| Compound | System | Theory | Remark | s-channel spin population in the atom's projector augmented-wave sphere [electrons] | l = 1 projected spin population in the atom's PAW augmentation sphere [electrons] | d contribution to the atomic spin moment inside the PAW sphere [electrons] |
|---|---|---|---|---|---|---|
| low-density non-crystalline InGaZnO4 (mass density 5.53 g/cm³) | Zn atom (neighbours O at 1.87, 2.02, 2.08 and 2.20 Å; H at 1.69 Å; nearest metal In at 2.90 Å; 1.69 Å from the defect) at interstitial H (charge 0; as H on metal; nearest metals Zn at 1.7 Å, In at 2.4 Å, Zn at 2.7 Å, Zn at 3.0 Å and Zn at 3.8 Å) | LAK on r2SCAN geometries | a learned potential made the glass; the structure isn't a minimum in HSE06; this form is never the stable one in HSE06 | -0.014 | 0.011 | 0.099 |